ordered Ta0.5Nb0.5TeI [#8], gap: G0W0, wavelength: 1064, thickness: 500 by r2SCAN+rVV10 with independent particles and G0W0's gap (remark: on G0W0's gap) → theoretical maximum solar cell efficiency for a film 500 nm thick 26.6 %
NaNbTe2 [P-6m2] by r2SCAN+rVV10 with independent particles and G0W0's gap (remark: on G0W0's gap) → theoretical maximum solar cell efficiency for a film 500 nm thick 14.5 %, α at λ = 1064 nm 2.84 per μm
NaInTe2 [#140] by r2SCAN+rVV10 with independent particles and G0W0's gap (remark: on G0W0's gap) → theoretical maximum solar cell efficiency for a film 500 nm thick 6.3 %, α at λ = 1064 nm 0.00 per μm